Simulation summary

PbSe (lead monoselenide), (001) thin film, thickness ≈ 9 Å, Mg substituted for the outermost Pb
functional: PBEsol
electron affinity: 4.82 eV